Computed values

Re_Ga in ordered Ga0.125Al0.875N in Cm (atomically ordered alloy) was studied in DFT-r2SCAN, where its d_min(Re–N), q = +1 equals 1.95 Å, its off-centre displacement of the Re atom at charge +1 equals 0.27 Å, its d_min(Re–N), q = 0 equals 2.02 Å, its off-centre displacement of the Re atom at charge 0 equals 0.42 Å, its d_min(Re–N), q = -1 equals 2.08 Å and its off-centre displacement of the Re atom at charge -1 equals 0.16 Å.